Simulation summary

With PBEsol+DMFT, we obtain for Zr2Co2Al (space group Immm) a calculated bandgap of 0.00 eV.
Calculations on a (010) film of MgCdS2 (about 13 Å thick, with Sn for the outermost Mg) with MS1 yield a calculated bandgap of 0.66 eV.
With HSE, we obtain for AgCuIn2S4 (space group I-42m) a calculated bandgap of 1.14 eV.
With HSE, we obtain for In3AlSb4 (space group C2/m) a calculated bandgap of 0.00 eV.